Simulation summary

Calculations on a (100)-oriented film of Mo₂V₅ (~9 Å thick ({332} of the parent cubic lattice), outermost V replaced by Ta) with MS-PBEl yield a work function φ of 3.47 eV.

Calculations on Al₂ZnY₈ (100) (space group C2/m) (8.8-Å-thick slab) with HISS yield a work function φ of 3.26 eV.

With r²SCAN+D3(BJ), we obtain for a sheet of HfSTe (space group P2/m) (1 layer) (remark: doubtful) a work function φ of 5.00 eV.

Calculations on AlCuNi (010) (space group Cmcm) (17.6-Å-thick slab) with LDA yield a work function φ of 4.96 eV.

Calculations on Nb₃Zr₂Hf₂N₇ (001) (space group C2/m) (14.0-Å-thick slab) with optB88-vdW yield a work function φ of 2.58 eV.

Calculations on ZnRhCa (010) (space group Pnma) (13.1-Å-thick slab) with PBEsol yield a work function φ of 3.53 eV.

With MVS, we obtain for Heusler AlRh₂Mn (110) (8.4-Å-thick slab) a work function φ of 4.60 eV.

With HSE06, we obtain for a (112̄0)-oriented film of Au₃Pt (~7 Å thick ({110} of the parent cubic lattice)) a work function φ of 4.98 eV.

With r2SCAN, we obtain for AlZnZr₂ (010) (space group Amm2) (6.7-Å-thick slab) a work function φ of 3.37 eV.

With r²SCAN+SOC, we obtain for InPdHf (101̄0) (space group P6̄2m) (13.1-Å-thick slab) a work function φ of 4.26 eV.

Calculations on Cu₂PdPt (110) (space group Fm3̄m) (4.2-Å-thick slab) with HSE06 yield a work function φ of 5.19 eV.

Calculations on Ru₂WTa₃ (101) (space group P4/mmm) (6.0-Å-thick slab) with PBEsol yield a work function φ of 4.37 eV.

With HSE06, we obtain for a (100)-oriented film of SnRuCa (about 9 Å thick, orientation given in the ordered crystal's axes, with yttrium in place of the outermost calcium) a work function φ of 3.82 eV.

With PBEsol, we obtain for Al₃CoRhIr (110) (space group P4mm) (4.2-Å-thick slab) a work function φ of 4.84 eV.

Calculations on the (11-20) surface of Ti3AgTe6 (space group R-3) (9.8 Å film) with HSE06 yield a work function φ of 4.98 eV.

Calculations on In₄Rh₅Nb (101) (space group P4/mmm) (11.9-Å-thick slab) with PBEsol yield a work function φ of 4.06 eV.

Calculations on Si₅CGe₄ (010) (space group Cm) (5.6-Å-thick slab) with HSE06 (remark: doubtful) yield a work function φ of 5.01 eV.

Calculations on AgAu₂RhMg₄ (112̄0) (space group R3̄m) (4.5-Å-thick slab) with PBEsol yield a work function φ of 3.75 eV.

Calculations on Ag₆Pd₇ (101̄1) (space group R3̄m) (4.4-Å-thick slab) with r2SCAN yield a work function φ of 4.57 eV.

Calculations on Ga₂Zr (010) (space group Cmmm) (12.8-Å-thick slab) with r2SCAN yield a work function φ of 3.92 eV.

Calculations on the (100) surface of CoTi2Si2 (space group P4/mbm) (8.8 Å film) with HSEsol yield a work function φ of 4.16 eV.

With r2SCAN, we obtain for the (10-10) surface of Sr2Mg6Zn3 (space group P-62m) (22.1 Å film) a work function φ of 3.24 eV.

Calculations on CuMoTi₂ (110) (space group P4/mmm) (8.9-Å-thick slab) with PBEsol yield a work function φ of 4.52 eV.

Calculations on the (110) surface of Hf2ZrC3 (space group I4/mmm) (9.3 Å film) with PBEsol yield a work function φ of 4.07 eV.

Calculations on ScYSb₂ (010) (space group Pmmn) (12.0-Å-thick slab) with MGGAC yield a work function φ of 4.18 eV.

Calculations on the (311) surface of Ni₂B (dinickel boride) (space group Fm3̄m) (8.7-Å-thick slab) with vdW-DF2 yield a work function φ of 4.57 eV.

With HSE06, we obtain for a (101̄1)-oriented film of Ga₂InAu₄ (about 11 Å thick, orientation given in the ordered crystal's axes, with aluminum in place of the outermost gallium) a work function φ of 4.38 eV.

With HSE06, we obtain for NbTiZr₂N₄ (112̄0) (space group P6̄m2) (4.6-Å-thick slab) a work function φ of 3.70 eV.

With AM05, we obtain for the (110) surface of Y3ScAl4 (space group P4/mmm) (9.9 Å film) a work function φ of 2.72 eV.

With PBEsol, we obtain for Ir₅Mn (010) (space group Cmmm) (22.7-Å-thick slab) a work function φ of 5.43 eV.

With r²SCAN+SOC, we obtain for Zn₂AuTi (110) (space group F4̄3m) (6.6-Å-thick slab) a work function φ of 4.48 eV.

Calculations on Co₃NbTi₂ (001) (space group Imma) (5.9-Å-thick slab) with PBEsol yield a work function φ of 4.15 eV.